Calculated properties

According to LAK on r2SCAN geometries, germanium-doped P6₃mc AlN with 1.39% substitution on the aluminum sublattice (6.7×10²⁰ dopant atoms/cm³) (periodic array of neutral dopants, at the undoped r2SCAN lattice, no spin-orbit coupling) (remark: not checked against measurements) has a calculated mean energy of the minority-spin Ge s level in the gap (above the valence band edge) of 5.14 eV, a calculated bottom of the minority-spin Ge s level in the gap (above the valence band edge) of 4.93 eV, a calculated top of the minority-spin Ge s level in the gap (above the valence band edge) of 5.21 eV, a filling of the minority-spin Ge s level in the gap of 0.0 % and a share on Ge of the minority-spin Ge s level in the gap of 34 %.